Simulation summary

We ran binary-encounter-Bethe (BEB) theory on G0W0 levels//ωB97X-D3(BJ) on gaseous SiI3 (name: triiodosilyl radical) (remark: not checked against measurements) and found that its energy of the electron-impact ionisation cross-section maximum is 52 eV.